1. La2NiAlO6 (P4/mmm): PET-OMat-S (machine-learned potential) stiffness matrix element C44 104.0 GPa, Voigt-Reuss-Hill Poisson ratio ν_VRH 0.267, polycrystalline longitudinal sound velocity 6.657 km/s, shear sound speed (polycrystalline) 3.754 km/s, Debye temperature from elastic constants 553.9 K
2. ScBi2AlO6 (R3): SevenNet-l3i5 (machine-learned potential) stiffness matrix element C44 49.10 GPa, Voigt-Reuss-Hill Poisson ratio ν_VRH 0.281, polycrystalline longitudinal sound velocity 4.855 km/s, shear sound speed (polycrystalline) 2.679 km/s, Debye temperature from elastic constants 381.4 K